First-principles data

compound & theory & remark & Φ_Bn [eV] & Φ_Bp [eV] \\
\hline
P63/mcm Hf5Si3(10-10) on F-43m ZnSe(110) & r2SCAN+rVV10 with HSE06 band edges & this method failed a lab check: a barrier's change between two metals on one substrate & 0.45 & 1.89 \\